First-principles data

formula, symmetry, case, theory, result
Y2ZnMnO6, No. 12, "iron incorporated on the manganese sublattice, 1/4 substitution", r2SCAN+rVV10, total magnetic moment per cell 13 Bohr magnetons; maximum site-projected spin moment 3.287 Bohr magnetons
Y2NCl3, No. 60, -, r2SCAN, formation energy from the elements -2.5 eV/atom
Hf2ZrTiSe8, P3m1, "neutral Se vacancy (site 4 of 8), 36-atom cell, from the pure elements", r2SCAN+D3(BJ), ΔE_f 4.1 eV
Y2Rh3Si(10-10) surface, No. 194, d_slab = 4.7 Å, r2SCAN+SOC, workfunction 3.3 eV